Simulation summary

formula & symmetry & system & functional & surface formation energy [J/m2] \\
\hline
Hf2Ge & P-62m & (21-30) surface & r²SCAN & 2.15 \\
Ir2NiSi & I4/mcm, tetragonal & (211) slab & r²SCAN & 2.62 \\
Ag6Au3Cd2 & P-1, triclinic & (103) slab & r²SCAN & 0.87 \\
TaW4 & I4/m & (310) surface & r²SCAN & 3.40 \\